First-principles data

When Ge on Si's site near the interface of SiO2 on Si0.75Ge0.25(001) strained to Si (4-coordinated site (all O) in amorphous SiO2, 1.6 Å away from interface 2) is calculated with HISS (remark: one site in one model; shallow levels aren't counted), the equilibrium defect charge state across the full band gap of Si0.75Ge0.25 is 0.00 e.